clean Si(001)-(2×1), neutral Ge atom on Si's site, periodic surface cell, 2.36 nm² | r²SCAN+rVV10 | average bond length between Ge in the outermost atomic layer and its host neighbors: 2.46 Å | average Ge–host bond length for Ge in the second atomic layer: 2.42 Å | mean length of the Ge atom's bonds to the host (in the third atomic layer (between the dimer rows)): 2.42 Å | mean length of the Ge atom's bonds to the host (in the third atomic layer (under a dimer row)): 2.41 Å | mean length of the Ge atom's bonds to the host (in the fourth atomic layer (between the dimer rows)): 2.42 Å | mean length of the Ge atom's bonds to the host (in the fourth atomic layer (under a dimer row)): 2.38 Å